Calculated properties

| Formula | System | Functional | Remark | E(+1/0) − Ev, m-HfO₂ [eV] | E(0/-1) − Ev, m-HfO₂ [eV] | E(-1/-2) − Ev, m-HfO₂ [eV] |
|---|---|---|---|---|---|---|
| interstitial-type O defect near the interface of a monoclinic HfO₂(001) layer on non-crystalline SiO₂ | 5.1 Å into the monoclinic HfO2 from interface 2, bonded to 3 Hf + 1 O at charge +2, bonded to 3 Hf at charge -2 | TASK | one site in one model; a metastable level in HSE06; the defect moves or rebonds away from this site; the same calculation in HSE06 missed its lab check | 0.37 | 1.29 | 0.90 |